Calculated properties

PBEsol+DMFT at 600 K, paramagnetic predicts that VPS3 (space group C2/m) (double counting: following, kelvin: 600) has a gap of the paramagnet by DMFT of 1.5 eV, a paramagnet's largest lasting local moment along one axis by DMFT of 2.9 μB and a largest instantaneous local moment along one axis by DMFT of 3.04 μB.